Compound & System & Functional & Hf-Si distance [Å] & Hf-N distance (center to ligand) [Å] & N-Hf-N angle [degrees] & N-Hf-Si angle [degrees] \\
\hline
gaseous Hf(SiCl3)(NMe2)3 & name: tris(dimethylamido)(trichlorosilyl)hafnium & ωB97X-D3(BJ) & 2.714 & 2.017 & 115 & 104 \\